According to r²SCAN, Al5C5N4Si5 (P3m1, No. 156) has a magnetic moment per atom of 0.00 μB per atom. At the r²SCAN+rVV10 level, the barium zinc selenide Ba2ZnSe3 (Cmc21, No. 36) shows a magnetic moment per atom of 0.00 μB per atom.